Simulation summary

Calculations on the reaction O-Mg(C5H5)* + H2O + H2O → O-Mg(OH)* + CpH + H2O (co-reactant's ligand exchange; following O-H* + MgCp2 → O-Mg(C5H5)* + CpH; the grafted Mg is bonded to one O and one OH of the surface) on hydroxylated (101) surface of α-cristobalite SiO₂, 4.9 OH nm⁻², all single silanols (1.63 nm² cell) with RPBE//r2SCAN+rVV10 (remark: not checked against measurements) yield a binding energy of both co-adsorbed molecules before reaction, negative if bound of -1.01 eV, an energy change on going from the separated reactants to the separated products of -0.24 eV, an energy of reaction from isolated reactants to adsorbed products, before any product desorbs of -0.75 eV and an energy required to desorb both gaseous products of 0.51 eV.
Calculations on the etch step (*Si)3SiF + HF(g) + NH3(g) → (*Si)2SiF2 + *SiH + NH3(g) (HF breaking the Si-Si back bond, with NH3 as the proton's relay) on Si(111), with one H on each top Si atom (1.15 nm² cell) with ωB97M-V//r2SCAN+rVV10 (remark: not checked against measurements) yield an E_ads of both molecules together before reaction (negative if bound) of -0.88 eV, an energy change of reaction, separated reactants to products after desorption of -0.66 eV, an energy of reaction from the isolated reactants to the adsorbed products, without desorption of -0.84 eV and a desorption energy of the product molecule of 0.18 eV.